Simulation summary

r2SCAN with spin–orbit coupling gives holes in AlVO4 (P-1) (remark: The holes are so heavy that they may hop rather than move in bands, which the calculation assumes) a Seebeck coefficient at 300 K (doping 1e+18 per cm³) of 699 μV/K, a Seebeck coefficient at 300 K (doping 1e+19 per cm³) of 500 μV/K, a Seebeck coefficient at 300 K (doping 1e+20 per cm³) of 302 μV/K and a Seebeck coefficient at 300 K (doping 1e+21 per cm³) of 106 μV/K.

r2SCAN+U predicts that orthorhombic Co1 Fe1 Ni1 O4 (Imma) (T = 300 K) has a median free path (heat carriers) of 160 nm, a median speed (heat carriers) of 3.9 km/s and a median lifetime (heat carriers) of 37 ps.

HSE06 with spin–orbit coupling gives hole carriers in calciotantite (CaTa4O11) a Seebeck coefficient at 600 K (doping 1e+18 per cm³) of 695 μV/K, a Seebeck coefficient at 600 K (doping 1e+19 per cm³) of 497 μV/K, a Seebeck coefficient at 600 K (doping 1e+20 per cm³) of 308 μV/K and a Seebeck coefficient at 600 K (doping 1e+21 per cm³) of 155 μV/K.

r2SCAN+rVV10 predicts that orthorhombic ordered BaTe0.8Se0.2 (Immm) has a mean phonon frequency (Ba) of 82 cm-1, a mean phonon frequency (Te) of 84 cm-1 and a mean phonon frequency (Se) of 96 cm-1.